{"formula": "BiHf2Ta", "sg": "P4/mmm, #123", "xc": "r2SCAN", "mean atomic volume [Å3/atom]": 21}
{"formula": "Mo3Nb4Ta", "sg": "P4/mmm, #123", "xc": "r2SCAN", "mean atomic volume [Å3/atom]": 17}
{"formula": "Ag3CrSe4", "sg": "P-43m, #215", "xc": "r2SCAN+rVV10", "remark": "metallic, and in good metals electrons carry most of the heat", "K/G": 5.31, "longitudinal wave velocity [km s⁻¹]": 2.37, "shear sound velocity [km s⁻¹]": 0.92, "mean sound velocity v_m [km s⁻¹]": 1.04, "Debye temperature (Θ_D) [K]": 101, "minimum lattice contribution to the thermal conductivity [W/m·K]": 0.25}
{"formula": "FeLu2MgO6", "sg": "P-1, #2", "xc": "r2SCAN+U", "valence-band separation E_v1 − E_v2 within the VBM spin channel [eV]": 0.43}